tetragonal potassium chloroplatinite (P4/mmm, #123)
functional: r²SCAN+rVV10
nearest neighbours (Pt–Cl): 2.31 Å
nearest neighbours (K–Cl): 3.19 Å

orthorhombic SbOF3 (Immm, #71)
functional: r²SCAN+rVV10 shifted to the HSE06 gap
refractive index at long wavelengths: 1.63
electronic permittivity: 2.67
refractive index at 589 nm: 1.65
birefringence at long wavelengths: 0.106
birefringence at 589 nm: 0.111
Abbe number: 43

monoclinic Ag6OF4 (Cc, #9)
functional: DFT-HSE06
calculated band gap: 1.05 eV

FeVO4·H2O (P-1)
functional: r²SCAN+U shifted to the HSE06 gap
onset of direct absorption at 1 per μm: 3.76 eV
calculated onset above band gap: 0.09 eV
onset of direct absorption at 10 per μm: 3.91 eV
direct absorption at 589 nm: 0.00 per μm
efficiency of an ideal solar cell 0.5 μm thick by direct absorption: 0.3 %

SrCuCoF6 (C2)
functional: r²SCAN+U
net moment: 0.00 μB/atom

ThFe2Si2 (I4/mmm)
functional: DFT-r2SCAN
volume: 16.4 Å³/atom

monoclinic GdIrCl6 (C2, #5)
functional: r²SCAN+rVV10
volume: 25.2 Å³/atom

TiSnO4 (Cm)
functional: DFT-r2SCAN
bulk modulus: 198 GPa